Computed values

Task: estimate the r2SCAN result for Sr2Ag2Au [C2/m].
Answer: free-carrier plasma energy without interband screening 3.45 eV, minimum Drude plasma frequency over polarization directions 3.06 eV, lowest plasmon energy ħω_pl 7.67 eV, plasmonic FOM (−Re ε/Im ε) at 633 nm 0.44, fraction of incident sunlight absorbed by an opaque specimen 38 % and daylight transmittance of a 10 nm film 37 %

Task: estimate the r2SCAN result for GeRu5Si2Zr2 [P4/mbm, #127].
Answer: modulus of rigidity (G) 101 GPa, Young's modulus 263 GPa, Poisson's ratio (μ) 0.30, density 9.08 g/cm³, bulk modulus under hydrostatic loading 223 GPa and universal anisotropy index A^U 0.13

Q: What does r2SCAN+U+rVV10 give for NiRe2O8·4H2O [P-1, #2]?
A: The density of states effective mass for electrons is 3.6 m₀, the CB effective density of states at room temperature is 1.7e+20 cm⁻³, the energy separation to the next conduction band of the same spin is 0.14 eV, the energy of the opposite-spin conduction band minimum above the CBM is 0.16 eV, the effective mass of a hole (m*h) is 13 m₀ and the density-of-states mass md* for holes is 10 m₀.

Task: estimate the r2SCAN+U result for cobalt(III) phosphate (CoPO4) [I-4, #82].
Answer: principal EFG component Vzz at the Co site 18.2 ×10²¹ V/m², EFG asymmetry (Co) 0.00, absolute value of the nuclear quadrupole coupling constant of cobalt 184 MHz, highest NQR transition frequency for Co 39.5 MHz, principal EFG component Vzz at the P site -0.31 ×10²¹ V/m² and EFG asymmetry (P) 0.00

Q: What does r2SCAN give for VWMoMn [F-43m]?
A: The bulk modulus B0 is 173 GPa.

Task: estimate the r2SCAN result for AgLa2Mg4Pt [Amm2, #38].
Answer: bulk modulus B0 55 GPa

Q: What does r2SCAN give for Ba2DyNpO6 [C2/m, #12]?
A: The shortest Np–O distance is 2.14 Å, the shortest Dy–O distance is 2.25 Å and the shortest Ba–O distance is 2.71 Å.

Q: What does r2SCAN give for Cu4GaScTiZn [P4/mmm, #123]?
A: The Fermi-level density of states is 0.34 per eV per atom.